Task: estimate the DFT (PBE) result for tetragonal ScTaO4 [P-4m2, no. 115].
Answer: volume 11 Å³/atom

Task: estimate the DFT (PBE) result for monoclinic Ti5SnC6 [C2/m, no. 12].
Answer: density 5.542 g/cm³, mean distance to the nearest neighbour 2.171 Å, lattice constant a 16.16 Å, lattice constant b 3.122 Å, lattice constant c 5.403 Å and β of the conventional cell 109.0 °

Q: What does r2SCAN meta-GGA give for cubic Laves phase Al2La [Fd-3m, no. 227]?
A: The density of states within about 0.2 eV of the Fermi level is 0.582 states/eV per atom.

Q: What does revPBE give for trigonal InAl2As3 [P3m1, no. 156]?
A: The volume is 26 Å³/atom.